Calculated properties

zircon-type HfSiO4, +1% [001] uniaxial strain by r2SCAN meta-GGA => lowest zone-center optical phonon frequency (negative if imaginary) 147.4 cm-1